Computed values

When a Na atom occupying a Ga lattice site in GaAl$_7$N$_8$ (gallium aluminum nitride) (No. 8) (chemically ordered alloy) is calculated with r2SCAN, the distance between Na and its nearest neighbor N in the -1 charge state is 2.15 angstrom, the off-center displacement of Na (charge state -1) is 0.05 angstrom, the distance between Na and its nearest neighbor N in the -2 charge state is 2.16 angstrom and the off-center displacement of Na (charge state -2) is 0.02 angstrom.
We ran HSE06 on interstitial Na in YAl3N4 (Cm) (an ordered alloy) and found that its distance between Na and its nearest neighbor N in the +1 charge state is 2.30 angstrom.
We ran HSE06 on a Na atom occupying an Al lattice site in ScAl$_7$N$_8$ (scandium aluminum nitride) (No. 8) (ordered alloy, Wyckoff position 2a, coordinated by 4 N at an average distance of 1.91 Å) (remark: this charge state isn't settled) and found that its distance between Na and its nearest neighbor N in the +4 charge state is 2.21 angstrom, its off-center displacement of Na (charge state +4) is 2.03 angstrom, its distance between Na and its nearest neighbor N in the -1 charge state is 2.18 angstrom, its off-center displacement of Na (charge state -1) is 0.08 angstrom, its distance between Na and its nearest neighbor N in the -2 charge state is 2.19 angstrom and its off-center displacement of Na (charge state -2) is 0.05 angstrom.
We ran HSE06 on a Na atom occupying a Ga lattice site in gallium(III) nitride and found that its distance between Na and its nearest neighbor N in the +1 charge state is 2.20 angstrom, its off-center displacement of Na (charge state +1) is 0.02 angstrom, its distance between Na and its nearest neighbor N in the 0 charge state is 2.20 angstrom, its off-center displacement of Na (charge state 0) is 0.06 angstrom, its distance between Na and its nearest neighbor N in the -1 charge state is 2.18 angstrom and its off-center displacement of Na (charge state -1) is 0.03 angstrom.
We ran r2SCAN on Na on B's site in Al7BN8 (Cm) (an ordered alloy) and found that its distance between Na and its nearest neighbor N in the -1 charge state is 2.21 angstrom, its off-center displacement of Na (charge state -1) is 0.14 angstrom, its distance between Na and its nearest neighbor N in the -2 charge state is 2.23 angstrom and its off-center displacement of Na (charge state -2) is 0.16 angstrom.
We ran HSE06 on a Na atom occupying a C lattice site in silicon carbodiimide nitride (No. 41) (remark: this charge state isn't settled) and found that its distance between Na and its nearest neighbor N in the +3 charge state is 2.48 angstrom, its off-center displacement of Na (charge state +3) is 2.82 angstrom, its distance between Na and its nearest neighbor N in the +2 charge state is 2.52 angstrom, its off-center displacement of Na (charge state +2) is 2.27 angstrom, its distance between Na and its nearest neighbor N in the +1 charge state is 2.39 angstrom and its off-center displacement of Na (charge state +1) is 2.42 angstrom.